DFT results

PBEsol on HSE06 geometries run on Si-I, substitutional Au dopant paired with a substitutional In dopant, charge +1, spin 1/2, about Cs symmetry, nucleus: Si with 4 Si at 2.35 to 2.36 Å, 3.73 Å from the atom with the most spin, mean of 2 alike finished: spin density integrated over the atom's Voronoi cell = 0.025 electrons
HSE06 run on hexagonal La2O3 [P-3m1], Ge on La's site next to N on O's site, charge +1, spin 1/2, on the O site with 4 La at a mean 2.39 Å, about C1 symmetry, nucleus: La with 6 O at 2.33 to 2.64 Å and 1 N at 3.26 Å, 3.26 Å from the atom with the most spin (remark: this charge is never the stable one) finished: spin density integrated over the atom's Voronoi cell = 0.000 electrons, d contribution to the site's PAW-sphere spin magnetisation = -0.001 electrons
DD-PBE0 on HSE06 geometries run on ordered Hf0.5Zr0.5O2 [Pc, no. 7], Sc atom occupying a Hf lattice site, polar orthorhombic phase, Hf and Zr in alternate (001) planes, charge 0, spin 1/2, about C1 symmetry, nucleus: Hf with 7 O at 2.03 to 2.25 Å, 2.25 Å from the atom with the most spin (remark: a lower, rearranged state exists) finished: spin density integrated over the atom's Voronoi cell = -0.012 electrons
PBEsol on HSE06 geometries run on rutile SnO2 [P42/mnm, no. 136], Cd atom occupying a Sn lattice site, charge 0, spin 1, about D2h symmetry, nucleus: Cd with 6 O at 2.12 to 2.15 Å, part of the defect, 2.15 Å from the atom with the most spin finished: spin density integrated over the atom's Voronoi cell = 0.242 electrons
r2SCAN on HSE06 geometries run on C [Fd-3m], Cd on C's site, charge 0, spin 1, about C3v symmetry, nucleus: C with 4 C at 1.51 to 1.55 Å, 2.28 Å from the atom with the most spin, mean of 3 alike finished: spin density integrated over the atom's Voronoi cell = 0.029 electrons
HSE06 run on zinc blende Si0.5Ge0.5, Mn atom occupying a Si lattice site, an ordered alloy, charge -1, spin 2, about Cs symmetry, nucleus: Ge with 3 Si at 2.37 to 2.38 Å and 1 Mn at 2.46 Å, 2.46 Å from the atom with the most spin (remark: may be spin-contaminated) finished: spin density integrated over the atom's Voronoi cell = 0.003 electrons, s-projected spin magnetization within the atom's PAW sphere = -0.007 electrons, p-orbital spin population in the atom's PAW sphere = -0.025 electrons, d contribution to the site's PAW-sphere spin magnetisation = 0.007 electrons
PBEsol on HSE06 geometries run on m-HfO2, In atom occupying a Hf lattice site paired with a Ta atom occupying a Hf lattice site, charge -1, spin 1/2, about C1 symmetry, nucleus: Hf with 7 O at 2.04 to 2.24 Å, 3.41 Å from the atom with the most spin finished: spin density integrated over the atom's Voronoi cell = 0.014 electrons
PBEsol on HSE06 geometries run on 4H-SiC, B atom occupying a C lattice site paired with a Be atom occupying a Si lattice site, 4H polytype, charge -2, spin 1/2, on the hexagonal site of Si and the quasi-cubic site of C, about Cs symmetry, nucleus: Si with 3 C at 1.89 to 1.91 Å and 1 B at 1.91 Å, 1.91 Å from the atom with the most spin finished: spin density integrated over the atom's Voronoi cell = 0.019 electrons
PBEsol on HSE06 geometries run on rutile GeO2, N atom occupying an O lattice site paired with a missing O atom, charge 0, spin 1/2, about C2v symmetry, nucleus: Ge with 5 O at 1.83 to 1.87 Å, with the most spin (remark: this charge is never the stable one) finished: spin density integrated over the atom's Voronoi cell = 0.155 electrons
r2SCAN on HSE06 geometries run on diamond-cubic Ge [Fd-3m], interstitial Ti, at the measured lattice, charge +2, spin 1, about C3v symmetry, nucleus: Ge with 4 Ge at 2.44 to 2.45 Å, 5.02 Å from the atom with the most spin, mean of 3 alike (remark: a mean over unlike nuclei or directions) finished: spin density integrated over the atom's Voronoi cell = 0.007 electrons
DD-PBE0 on HSE06 geometries run on rutile TiO2, Mo atom occupying a Ti lattice site, charge +1, spin 1/2, about Cs symmetry, nucleus: Ti with 6 O at 1.91 to 2.02 Å, 2.99 Å from the atom with the most spin, mean of 2 alike (remark: its structure isn't quite that of the measured centre) finished: spin density integrated over the atom's Voronoi cell = 0.015 electrons
HSE06 run on wurtzite AlN [P63mc, no. 186], B atom occupying an Al lattice site paired with a Sc atom occupying an Al lattice site, charge -1, spin 1/2, about C1 symmetry, nucleus: Sc with 5 N at 2.08 to 2.86 Å, part of the defect and with the most spin finished: spin density integrated over the atom's Voronoi cell = 0.343 electrons, s-projected spin magnetization within the atom's PAW sphere = 0.009 electrons, p-orbital spin population in the atom's PAW sphere = 0.015 electrons, d contribution to the site's PAW-sphere spin magnetisation = 0.271 electrons
PBEsol on HSE06 geometries run on monoclinic ZrO2, F atom occupying an O lattice site paired with the F interstitial, charge -1, spin 1/2, on the O site with 3 Zr at a mean 2.09 Å, about C1 symmetry, nucleus: F with 3 Zr at 2.24 to 2.52 Å, 1 F at 2.27 Å and 4 O at 2.36 to 2.54 Å, part of the defect, 2.52 Å from the atom with the most spin finished: spin density integrated over the atom's Voronoi cell = 0.015 electrons
PBEsol on HSE06 geometries run on corundum (Al2O3), Mo interstitial, charge +2, spin 1, about S6 symmetry, nucleus: Mo with 6 O at 2.07 Å and 2 Al at 2.30 Å, part of the defect and with the most spin finished: spin density integrated over the atom's Voronoi cell = 1.455 electrons
r2SCAN on HSE06 geometries run on alpha-quartz SiO2 [P3221], C on Si's site next to S on O's site, charge +1, spin 1/2, about C1 symmetry, nucleus: C with 3 O at 1.28 Å, part of the defect, 2.71 Å from the atom with the most spin finished: spin density integrated over the atom's Voronoi cell = -0.002 electrons
PBEsol on HSE06 geometries run on tetragonal SrTiO3, Co atom occupying a Ti lattice site, charge -1, spin 2, about C1 symmetry, nucleus: Ti with 6 O at 1.87 to 2.04 Å, 3.88 Å from the atom with the most spin (remark: the ground state is unsure; some of the distortion may be the host's own) finished: spin density integrated over the atom's Voronoi cell = 0.013 electrons
PBEsol on HSE06 geometries run on wurtzite GaN [P63mc, no. 186], Fe atom occupying a Ga lattice site paired with a Sn atom occupying a Ga lattice site, charge +1, spin 5/2, about Cs symmetry, nucleus: Ga with 4 N at 1.92 to 1.97 Å, 3.23 Å from the atom with the most spin, mean of 2 alike finished: spin density integrated over the atom's Voronoi cell = 0.014 electrons
DD-PBE0 on HSE06 geometries run on zircon-type HfSiO4, Si-on-Hf antisite paired with an Y atom occupying a Hf lattice site, charge 0, spin 1/2, about Cs symmetry, nucleus: Si with 4 O at 1.59 to 1.65 Å, 3.1 Å from the atom with the most spin (remark: a lower, rearranged state exists) finished: spin density integrated over the atom's Voronoi cell = -0.001 electrons
r2SCAN on HSE06 geometries run on zinc blende GaAs [F-43m, no. 216], Ga-on-As antisite paired with a S atom occupying an As lattice site, charge +1, spin 1, about Cs symmetry, nucleus: Ga with 1 Ga at 2.39 Å, 2 As at 2.47 Å and 1 S at 2.50 Å, 2.39 Å from the atom with the most spin (remark: the ground state is unsure) finished: spin density integrated over the atom's Voronoi cell = 0.010 electrons
HSE06 run on 3C-GaP, O atom occupying a P lattice site paired with a Te atom occupying a P lattice site, charge +1, spin 1/2, about C1 symmetry, nucleus: Ga with 4 P at 2.36 Å, 3.87 Å from the atom with the most spin, the lower in isotropic coupling's size of 2 such (remark: this charge is never the stable one) finished: spin density integrated over the atom's Voronoi cell = 0.022 electrons, s-projected spin magnetization within the atom's PAW sphere = 0.007 electrons, p-orbital spin population in the atom's PAW sphere = 0.009 electrons, d contribution to the site's PAW-sphere spin magnetisation = 0.004 electrons
r2SCAN on HSE06 geometries run on sinoite (Si2N2O), Ni atom occupying a Si lattice site, charge +1, spin 5/2, about C1 symmetry, nucleus: Si with 1 O at 1.61 Å and 3 N at 1.71 to 1.75 Å, 3.04 Å from the atom with the most spin, mean of 2 alike finished: spin density integrated over the atom's Voronoi cell = 0.004 electrons
PBEsol on HSE06 geometries run on InGaZnO4 [P2/m, no. 10], Co atom occupying a Ga lattice site, Ga and Zn ordered in rows, charge -1, spin 3/2, about Cs symmetry, nucleus: Zn with 4 O at 1.94 to 2.01 Å, 3.31 Å from the atom with the most spin, mean of 2 alike finished: spin density integrated over the atom's Voronoi cell = 0.006 electrons